Relaxed structures from a DFT study of Al(CH3)2 adsorbed on Al-terminated γ-TiAl(110) precovered with 3.7 CH3CH(CH3)O per nm²

They can include metastable forms and reference structures, such as a clean host or a free molecule. Learned potentials proposed many of the starting structures, and made any amorphous part.

A slab (Al49C17H41O5Ti36), relaxed in rev-vdW-DF2 with the first 48 atoms held:
148
Lattice="12.1905 0 0 -4.0635 11.2331 0 0 0 27.5" pbc="T T F"
Al 0 1.404 6
Al 4.064 1.404 6
Al 8.127 1.404 6
Al 0 4.212 6
Al 4.064 4.212 6
Al 8.127 4.212 6
Al 0 7.021 6
Al 4.064 7.021 6
Al 8.127 7.021 6
Al 0 9.829 6
Al 4.064 9.829 6
Al 8.127 9.829 6
Ti 2.032 0 7.404
Ti 6.095 0 7.404
Ti 10.159 0 7.404
Ti 2.032 2.808 7.404
Ti 6.095 2.808 7.404
Ti 10.159 2.808 7.404
Ti -2.032 5.617 7.404
Ti 2.032 5.617 7.404
Ti 6.095 5.617 7.404
Ti -2.032 8.425 7.404
Ti 2.032 8.425 7.404
Ti 6.095 8.425 7.404
Al 0 1.404 8.808
Al 4.064 1.404 8.808
Al 8.127 1.404 8.808
Al 0 4.212 8.808
Al 4.064 4.212 8.808
Al 8.127 4.212 8.808
Al 0 7.021 8.808
Al 4.064 7.021 8.808
Al 8.127 7.021 8.808
Al 0 9.829 8.808
Al 4.064 9.829 8.808
Al 8.127 9.829 8.808
Ti 2.032 0 10.212
Ti 6.095 0 10.212
Ti 10.159 0 10.212
Ti 2.032 2.808 10.212
Ti 6.095 2.808 10.212
Ti 10.159 2.808 10.212
Ti -2.032 5.617 10.212
Ti 2.032 5.617 10.212
Ti 6.095 5.617 10.212
Ti -2.032 8.425 10.212
Ti 2.032 8.425 10.212
Ti 6.095 8.425 10.212
Al 0.002 1.417 11.617
Al 4.059 1.417 11.61
Al 8.121 1.43 11.626
Al 0.021 4.203 11.638
Al 4.046 4.207 11.642
Al 0.014 7.014 11.627
Al 4.052 7.027 11.614
Al 8.133 7.009 11.636
Al -0.004 9.825 11.603
Al 4.063 9.824 11.606
Al 8.129 9.817 11.614
Al 8.125 4.206 11.651
Ti 2.024 0.019 12.905
Ti 6.088 0.006 12.896
Ti 10.146 0.003 12.905
Ti -1.976 5.596 12.968
Ti 6.037 5.609 12.991
Ti -2.032 8.414 13.032
Ti 2.026 8.421 13.02
Ti 6.12 8.415 13.043
Ti 2.059 2.815 13.084
Ti 6.044 2.828 13.094
Ti 10.175 2.808 13.083
Ti 2.055 5.599 13.121
Al -0.023 7.017 14.338
Al 4.082 7.059 14.299
Al 0.003 1.402 14.44
Al 4.089 1.395 14.435
Al 8.129 1.414 14.429
Al -0.016 4.212 14.402
Al 8.073 4.191 14.435
Al 8.123 7.027 14.411
Al 0.021 9.787 14.388
Al 4.089 9.807 14.385
Al 8.17 9.808 14.396
Al 4.14 4.238 14.598
O 8.323 5.615 15.699
O -0.09 11.172 15.693
O 3.929 11.205 15.693
O 8 11.188 15.713
Al 1.959 5.341 16.186
H -1.9 5.445 16.319
O 3.691 4.585 16.407
H 6.066 10.966 16.421
H -2.005 11.024 16.478
H 5.905 6.162 16.629
H 2.116 10.734 16.573
H 2.108 7.954 16.72
C 9.296 5.553 16.795
C 7.077 11.057 16.849
H 6.567 1.935 16.896
H -2.722 7.702 16.932
C -0.974 11.111 16.862
C 3.109 11.082 16.903
H 3.02 2.039 17.01
H 9.071 3.416 17.027
H -0.323 4.11 17.049
H 7.285 8.903 16.979
H 10.97 1.964 17.127
H 1.054 2.999 17.061
H -0.721 8.968 17.087
C 0.769 4.052 17.193
C 1.767 7.039 17.227
H 5.36 3.849 17.34
H 3.998 9.133 17.297
H 0.687 7.168 17.432
C 4.62 4.65 17.529
C 3.232 1.165 17.645
C 7.05 1.206 17.567
C 8.998 4.329 17.639
C 5.337 5.994 17.555
C 9.266 6.842 17.588
C 7.426 9.793 17.613
C 11.215 1.065 17.711
H 4.61 6.811 17.683
C -0.622 9.886 17.685
H 8.044 1.585 17.847
C 3.738 10.057 17.835
H 8.472 9.82 17.956
H 0.029 1.195 18.141
H 4.25 1.266 18.05
H 7.983 4.386 18.065
H 8.29 6.987 18.075
H 0.411 9.941 18.059
H 2.259 6.983 18.216
H 0.937 4.319 18.256
H 4.649 10.46 18.3
H 6.039 6.026 18.404
H -2.144 6.817 18.365
H 10.493 0.991 18.541
H 6.448 1.125 18.486
H 2.521 1.177 18.487
H 9.725 4.246 18.462
H 6.776 9.683 18.494
H -1.3 9.803 18.55
H 3.029 9.79 18.633
H 3.328 3.448 18.813
C 3.908 4.376 18.847
H 3.229 5.202 19.104
H 4.655 4.291 19.651

A slab (Al49C17H41O5Ti36), relaxed in rev-vdW-DF2 with the first 48 atoms held:
148
Lattice="12.1905 0 0 -4.0635 11.2331 0 0 0 27.5" pbc="T T F"
Al 0 1.404 6
Al 4.064 1.404 6
Al 8.127 1.404 6
Al 0 4.212 6
Al 4.064 4.212 6
Al 8.127 4.212 6
Al 0 7.021 6
Al 4.064 7.021 6
Al 8.127 7.021 6
Al 0 9.829 6
Al 4.064 9.829 6
Al 8.127 9.829 6
Ti 2.032 0 7.404
Ti 6.095 0 7.404
Ti 10.159 0 7.404
Ti 2.032 2.808 7.404
Ti 6.095 2.808 7.404
Ti 10.159 2.808 7.404
Ti -2.032 5.617 7.404
Ti 2.032 5.617 7.404
Ti 6.095 5.617 7.404
Ti -2.032 8.425 7.404
Ti 2.032 8.425 7.404
Ti 6.095 8.425 7.404
Al 0 1.404 8.808
Al 4.064 1.404 8.808
Al 8.127 1.404 8.808
Al 0 4.212 8.808
Al 4.064 4.212 8.808
Al 8.127 4.212 8.808
Al 0 7.021 8.808
Al 4.064 7.021 8.808
Al 8.127 7.021 8.808
Al 0 9.829 8.808
Al 4.064 9.829 8.808
Al 8.127 9.829 8.808
Ti 2.032 0 10.212
Ti 6.095 0 10.212
Ti 10.159 0 10.212
Ti 2.032 2.808 10.212
Ti 6.095 2.808 10.212
Ti 10.159 2.808 10.212
Ti -2.032 5.617 10.212
Ti 2.032 5.617 10.212
Ti 6.095 5.617 10.212
Ti -2.032 8.425 10.212
Ti 2.032 8.425 10.212
Ti 6.095 8.425 10.212
Al -0.011 1.405 11.604
Al 4.064 1.415 11.602
Al 8.13 1.422 11.612
Al 0.007 4.215 11.62
Al 4.053 4.206 11.613
Al 8.137 4.238 11.64
Al 0.024 7.031 11.637
Al 4.042 7.03 11.64
Al 0.006 9.822 11.605
Al 4.056 9.816 11.615
Al 8.122 9.799 11.636
Al 8.13 7.033 11.662
Ti -2.044 11.232 12.896
Ti 2.025 11.232 12.896
Ti 6.081 11.215 12.909
Ti 2.017 2.81 13.018
Ti 6.141 2.836 13.038
Ti 10.144 2.828 13.036
Ti 6.028 5.646 13.001
Ti -1.949 5.659 12.987
Ti 2.034 5.618 13.09
Ti -1.967 8.418 13.095
Ti 2.033 8.419 13.075
Ti 6.028 8.414 13.116
Al -0.044 4.199 14.316
Al 4.086 4.179 14.284
Al 0.013 1.429 14.386
Al 8.169 1.429 14.402
Al 4.105 1.452 14.362
Al 8.111 4.233 14.422
Al 8.109 7.054 14.442
Al 4.052 9.844 14.444
Al 8.143 9.821 14.435
Al 0.01 9.871 14.418
Al -0.008 7.034 14.578
Al 4.104 6.998 14.589
O 12.095 0.045 15.703
O 3.93 0.092 15.692
O 7.989 0.053 15.73
O 8.284 5.631 15.739
Al 1.89 5.742 15.914
H -1.92 5.684 16.314
H 6.04 0.282 16.389
O 3.522 6.592 16.365
H 10.18 0.136 16.495
H 2.13 0.68 16.526
H -0.316 7.893 16.651
C 7.04 0.184 16.84
C 9.283 5.647 16.812
C 0.42 7.09 16.803
C 11.216 0.13 16.875
C 3.103 0.298 16.882
H 5.577 4.861 16.937
H 6.128 7.244 16.899
H 7.235 2.336 16.999
H 11.338 2.295 16.966
H 9.335 3.494 16.975
H 9.131 7.794 17.039
H -1.708 9.504 16.964
H 2.059 3.385 17.081
H 2.854 9.267 17.105
H 4.097 2.203 17.207
H 7.235 9.224 17.167
H 0.474 4.124 17.335
C 1.556 4.339 17.297
H 1.26 7.609 17.303
H -0.043 6.396 17.52
H 4.985 8.485 17.452
C 7.381 1.439 17.621
C 11.503 1.422 17.616
C 9.178 4.372 17.62
C 4.264 6.444 17.611
C -1.155 10.212 17.598
H 4.076 4.274 17.721
C 4.853 5.045 17.748
C 9.091 6.887 17.662
C 5.366 7.48 17.658
C 7.366 10.146 17.75
C 3.013 10.175 17.708
C 3.767 1.326 17.783
H -0.181 9.773 17.864
H 8.428 1.41 17.961
H 0.352 1.452 17.975
H 8.189 4.292 18.099
H 8.121 6.86 18.18
H 3.975 10.093 18.238
H 8.372 10.145 18.19
H 4.642 0.895 18.29
H 1.845 4.668 18.313
H 9.952 4.359 18.404
H 3.534 6.625 18.423
H -2.299 6.958 18.414
H 6.734 1.536 18.507
H 10.835 1.516 18.488
H 2.213 10.224 18.464
H -1.722 10.364 18.529
H 3.058 1.671 18.552
H 5.845 7.481 18.65
H 6.63 10.138 18.569
H 5.385 4.961 18.71

A slab (Al49C17H41O5Ti36), relaxed in rev-vdW-DF2 with the first 48 atoms held:
148
Lattice="12.1905 0 0 -4.0635 11.2331 0 0 0 27.5" pbc="T T F"
Al 0 1.404 6
Al 4.064 1.404 6
Al 8.127 1.404 6
Al 0 4.212 6
Al 4.064 4.212 6
Al 8.127 4.212 6
Al 0 7.021 6
Al 4.064 7.021 6
Al 8.127 7.021 6
Al 0 9.829 6
Al 4.064 9.829 6
Al 8.127 9.829 6
Ti 2.032 0 7.404
Ti 6.095 0 7.404
Ti 10.159 0 7.404
Ti 2.032 2.808 7.404
Ti 6.095 2.808 7.404
Ti 10.159 2.808 7.404
Ti -2.032 5.617 7.404
Ti 2.032 5.617 7.404
Ti 6.095 5.617 7.404
Ti -2.032 8.425 7.404
Ti 2.032 8.425 7.404
Ti 6.095 8.425 7.404
Al 0 1.404 8.808
Al 4.064 1.404 8.808
Al 8.127 1.404 8.808
Al 0 4.212 8.808
Al 4.064 4.212 8.808
Al 8.127 4.212 8.808
Al 0 7.021 8.808
Al 4.064 7.021 8.808
Al 8.127 7.021 8.808
Al 0 9.829 8.808
Al 4.064 9.829 8.808
Al 8.127 9.829 8.808
Ti 2.032 0 10.212
Ti 6.095 0 10.212
Ti 10.159 0 10.212
Ti 2.032 2.808 10.212
Ti 6.095 2.808 10.212
Ti 10.159 2.808 10.212
Ti -2.032 5.617 10.212
Ti 2.032 5.617 10.212
Ti 6.095 5.617 10.212
Ti -2.032 8.425 10.212
Ti 2.032 8.425 10.212
Ti 6.095 8.425 10.212
Al 0.001 1.413 11.607
Al 4.056 1.418 11.605
Al 8.123 1.432 11.63
Al 0.022 4.206 11.637
Al 4.04 4.206 11.638
Al 0.014 7.018 11.627
Al 4.049 7.03 11.615
Al 8.135 6.999 11.642
Al -0.004 9.82 11.605
Al 4.062 9.827 11.606
Al 8.128 9.81 11.613
Al 8.132 4.208 11.659
Ti 2.028 0.01 12.904
Ti 6.079 0.005 12.904
Ti 10.148 0.005 12.897
Ti -1.943 5.582 12.996
Ti 6.02 5.601 12.992
Ti -2.035 8.397 13.037
Ti 2.024 8.431 13.03
Ti 6.118 8.407 13.038
Ti 2.026 2.82 13.063
Ti 6.045 2.831 13.089
Ti 10.206 2.821 13.094
Ti 2.045 5.613 13.109
Al -0.023 7.03 14.334
Al 4.084 7.056 14.299
Al 0.003 1.373 14.408
Al 4.071 1.407 14.401
Al 8.133 1.419 14.421
Al 8.082 4.188 14.435
Al 8.109 7.014 14.414
Al -0.013 9.799 14.421
Al 4.094 9.811 14.377
Al 8.174 9.789 14.386
Al 0.002 4.206 14.573
Al 4.113 4.211 14.557
O 3.987 -0.001 15.689
O 8.273 5.614 15.72
O 3.967 11.21 15.697
O 7.968 11.157 15.694
Al 1.961 5.393 15.971
H -1.95 5.405 16.315
O 3.581 4.468 16.366
H 6.06 10.756 16.377
H 2.162 10.722 16.56
H -0.339 3.407 16.653
H 5.665 6.2 16.694
C 9.257 5.539 16.803
C 7.04 10.992 16.82
H 1.618 0.393 16.911
H 2.553 1.903 16.916
H 6.609 1.927 16.923
C 0.427 4.172 16.855
H -2.702 7.682 16.93
C 3.151 11.072 16.901
H 10.581 1.845 16.956
H 8.959 3.416 17.044
C 3.736 0.099 17.125
H 2.347 7.752 17.057
H 7.483 8.895 17.07
H 5.33 3.799 17.191
C 1.749 6.863 17.302
H 0.69 7.179 17.297
H 4.042 9.12 17.273
H -1.235 9.377 17.279
C 2.475 0.902 17.366
H 1.195 3.613 17.421
C 4.531 4.513 17.472
H -0.046 4.899 17.533
H 4.598 0.639 17.551
C 10.994 1.053 17.599
C 7.091 1.189 17.585
C 5.151 5.897 17.619
C 9.269 6.83 17.592
H 0.526 9.376 17.557
C 8.938 4.33 17.658
C 7.501 9.82 17.666
C -0.401 9.942 17.726
C 3.768 10.031 17.825
H 8.087 1.563 17.863
H 4.383 6.646 17.867
H -0.222 1.379 17.989
H 7.937 4.423 18.109
H 8.302 7.001 18.089
H 8.52 9.975 18.05
H 1.982 6.558 18.338
H 4.67 10.423 18.316
H 2.299 1.013 18.449
H 5.894 5.886 18.433
H -2.134 6.788 18.362
H 10.312 0.921 18.454
H 6.496 1.101 18.508
H 9.682 4.218 18.462
H 6.825 9.677 18.523
H 3.045 9.748 18.607
H 3.465 3.028 18.652
C 3.874 4.04 18.76
H -0.57 10.005 18.813
H 3.061 4.718 19.059
H 4.619 4.026 19.57

A slab (Al48C15H35O5Ti36), relaxed in rev-vdW-DF2 with the first 48 atoms held:
139
Lattice="12.1905 0 0 -4.0635 11.2331 0 0 0 27.5" pbc="T T F"
Al 0 1.404 6
Al 4.064 1.404 6
Al 8.127 1.404 6
Al 0 4.212 6
Al 4.064 4.212 6
Al 8.127 4.212 6
Al 0 7.021 6
Al 4.064 7.021 6
Al 8.127 7.021 6
Al 0 9.829 6
Al 4.064 9.829 6
Al 8.127 9.829 6
Ti 2.032 0 7.404
Ti 6.095 0 7.404
Ti 10.159 0 7.404
Ti 2.032 2.808 7.404
Ti 6.095 2.808 7.404
Ti 10.159 2.808 7.404
Ti -2.032 5.617 7.404
Ti 2.032 5.617 7.404
Ti 6.095 5.617 7.404
Ti -2.032 8.425 7.404
Ti 2.032 8.425 7.404
Ti 6.095 8.425 7.404
Al 0 1.404 8.808
Al 4.064 1.404 8.808
Al 8.127 1.404 8.808
Al 0 4.212 8.808
Al 4.064 4.212 8.808
Al 8.127 4.212 8.808
Al 0 7.021 8.808
Al 4.064 7.021 8.808
Al 8.127 7.021 8.808
Al 0 9.829 8.808
Al 4.064 9.829 8.808
Al 8.127 9.829 8.808
Ti 2.032 0 10.212
Ti 6.095 0 10.212
Ti 10.159 0 10.212
Ti 2.032 2.808 10.212
Ti 6.095 2.808 10.212
Ti 10.159 2.808 10.212
Ti -2.032 5.617 10.212
Ti 2.032 5.617 10.212
Ti 6.095 5.617 10.212
Ti -2.032 8.425 10.212
Ti 2.032 8.425 10.212
Ti 6.095 8.425 10.212
Al 0.004 1.421 11.617
Al 4.061 1.404 11.598
Al 8.118 1.428 11.625
Al 0.017 4.202 11.641
Al 4.056 4.206 11.62
Al 0.008 7.014 11.633
Al 4.059 7.038 11.613
Al 8.128 7.007 11.645
Al -0.005 9.816 11.605
Al 4.063 9.827 11.608
Al 8.128 9.816 11.617
Al 8.119 4.21 11.655
Ti 2.026 0.012 12.902
Ti 10.151 0.014 12.907
Ti 2.019 11.229 12.898
Ti -1.983 5.599 12.987
Ti 6.013 5.608 12.988
Ti -2.044 8.41 13.042
Ti 2.027 8.412 13.037
Ti 6.12 8.425 13.043
Ti 2.101 2.816 13.067
Ti 6.036 2.809 13.066
Ti 10.148 2.812 13.071
Ti 2.086 5.611 13.063
Al 4.089 7.059 14.324
Al 0.046 1.445 14.407
Al 4.083 1.377 14.433
Al 8.117 1.413 14.429
Al 0.036 4.212 14.371
Al 8.025 4.184 14.446
Al -0.004 7.002 14.356
Al 8.091 7.033 14.426
Al 0.018 9.779 14.4
Al 4.096 9.806 14.391
Al 8.147 9.828 14.426
Al 4.155 4.229 14.727
O 12.085 0.038 15.696
O 8.311 5.612 15.691
O -0.109 11.168 15.698
O 3.938 11.195 15.692
H -1.923 5.617 16.381
H 10.199 0.2 16.542
O 4.16 4.075 16.467
H 2.045 11.073 16.528
H -1.986 11.085 16.573
C 9.249 5.607 16.818
C 11.241 0.112 16.893
H 2.33 6.058 16.923
C -0.936 11.111 16.911
C 3.087 11.118 16.886
H 9.237 3.451 16.986
H 9.203 7.76 17.017
H -0.781 8.943 17.04
H 3.226 8.952 17.03
H 7.037 2.035 17.148
H -0.683 2.261 17.081
H 4.843 6.679 17.073
H 7.017 9.19 17.105
H 3.138 2.041 17.172
C 9.057 4.335 17.618
H 1.78 4.505 17.595
C 9.038 6.865 17.637
C 3.422 9.845 17.646
C 3.374 1.126 17.738
C 7.348 1.142 17.713
C 11.623 1.349 17.689
C 3.935 4.787 17.661
C 2.504 5.324 17.729
H 5.985 5.491 17.736
C -0.609 9.833 17.667
C 7.342 10.064 17.692
C 4.969 5.898 17.844
H 4.429 1.187 18.047
H 0.477 1.292 18.031
H 8.403 1.255 18.009
H 8.036 4.276 18.027
H 8.016 6.902 18.047
H 0.441 9.828 17.998
H 4.48 9.834 17.95
H 8.393 9.921 17.986
H 4.067 4.064 18.496
H 9.773 4.305 18.455
H -2.435 6.896 18.473
H 2.752 1.103 18.646
H 6.739 1.093 18.629
H 10.971 1.446 18.572
H -1.252 9.748 18.558
H 2.801 9.77 18.552
H 6.732 10.106 18.608
H 2.312 5.811 18.699
H 4.874 6.371 18.835
